Computed values

Compound; Space group; Theory; Density of states within about 0.4 eV of the Fermi level [states/eV per atom]
ZrTi₅C₆; C2/m; rev-vdW-DF2; 0.166